Computed values

r²SCAN predicts that B2 Fe3 Pd1 (space group P-1) has a magnetization M of 1.22 Bohr magnetons per atom. r²SCAN predicts that Ti5Mo2N7 (space group P-3m1) has a magnetization M of 0.00 Bohr magnetons per atom. r²SCAN predicts that PrNi3 (space group R-3m) (remark: 4f moments left out; the magnetic order is undecided) has a magnetization M of 0.13 Bohr magnetons per atom. In experiments on it, the saturation moment per atom is 0.393 μB. HSE06+D3 predicts that Bi4 Ge1 S7 (space group P-3m1) has a magnetization M of 0.00 Bohr magnetons per atom.